Computed values

Calculations on PdPt2Co (P4/mmm) with PBEsol yield a density of 16.66 g/cm³, a mean distance to the nearest neighbour of 2.622 Å, a lattice constant a of 2.705 Å, a lattice constant c of 7.567 Å and a mean distance from the Pd site to its 12 nearest neighbours of 2.762 Å.